Calculated properties

compound, case, theory, remark, result
asymmetric 22.6° grain boundary (13 -11 3)/(7 13 -9) (Σ13) in bcc Mo, -, PBEsol + Landauer transport, the same calculation in r2SCAN missed its lab check, "RA product 0.864 fΩ m²; average probability that an electron coming from the (13 1̄1 3) grain is reflected 51.0 %; average probability that an electron coming from the (7 13 9̄) grain is reflected 51.9 %; area-normalised Landauer conductance, G/A 0.5960 ×10¹⁵ S/m²"
"PH₃ adsorbed on clean Si(100)-(2×2), primitive cell, buckled dimers", "not dissociated, surface concentration 0.85E14 cm-2", CCSD(T)-corrected RPA+rSE//r2SCAN+rVV10, not checked against measurements, E_ads (negative for stable adsorption) -1.24 eV